compound & symmetry & case & functional & result \\
\hline
SnGeSe3S & Pm, No. 6 & - & DFT-LDA & E_f -0.29 eV atom⁻¹ \\
MnFeNi & P3m1 & - & DFT (PBE) & DOS within ~0.2 eV of EF 1.303 states/eV per atom; avg. Fermi velocity vF 2.769 10⁵ m/s \\
SnTe2 & I41/amd & - & r2SCAN meta-GGA & a 8.299 Å; c-axis lattice parameter 11.74 Å \\
SnGe & - & film, in (100) orientation,, ca. 11 Å thick, outermost tin exchanged for tantalum & DFT (PBEsol) & mean nearest-neighbour distance 2.602 Å; distance between the outermost atomic planes 8.471 Å; distance from a substituted site to the nearest host atom in the film 2.515 Å \\
TiHfGe2Si2 & F222, No. 22 & - & DFT (PBEsol) & DOS within ~0.2 eV of EF 0.339 states/eV per atom \\
Co3Ru3Nb2 & P-4m2, No. 115 & Au replacing Ru (next to 4 Co, 4 Nb and 4 Ru), 8.33% Au doping & DFT (PBEsol) & DOS within ~0.4 eV of EF 1.019 states/eV per atom \\
(010)-oriented SnSi2Ge3 surface & Imm2, No. 44 & d_slab = 6.1 Å, hydrogen termination & r2SCAN meta-GGA & E_vac − E_CBM 3.15 eV \\
(110)-oriented B2 AgMg surface & Pm-3m, No. 221 & 13.9-Å-thick slab & DFT (PBE) & DOS within ~0.2 eV of EF 0.360 states/eV per atom \\
(110)-oriented NiPtFe2 surface & Pmmm, No. 47 & 4.2-Å-thick slab & DFT (PBEsol) & mean nearest-neighbour distance 2.432 Å; distance between the top and bottom atomic planes of the slab 2.197 Å; smallest interatomic separation 2.392 Å \\
AlGa3As2Sb2 & R3m, No. 160 & neutral As on the Ga site (next to 3 As and 1 Sb), 32-atom simulation cell & DFT (PBE) & mean outward NN displacement Δr around the defect 0.083 Å; maximum host-atom displacement Δr_max 0.111 Å \\
BiSr4Sb & I4mm, No. 107 & - & DFT (PBEsol) & atomic volume 37.1 Å3/atom \\
BN & P-6m2 & - & DFT-LDA & electron effective mass m* 0.84 m₀ \\